AlInGa2S6 (space group R3) | PBE+D3 | harmonic mean of the directional hole effective masses: 0.651 m_0
ordered Hf0.25Ti0.75O2 (space group Cmmm), biaxially strained by +3% in the (100) plane, cell otherwise fixed | PBE+U | harmonic mean of the directional hole effective masses: 2.207 m_0
Al5InAs6 (space group P31m) | optB88-vdW | harmonic mean of the directional hole effective masses: 0.254 m_0
alpha-SnS (space group Pnma) | optB88-vdW (remark: doubtful) | harmonic mean of the directional hole effective masses: 0.338 m_0 [observed: hole mass = 0.95 m_e (orthorhombic, density-of-states)]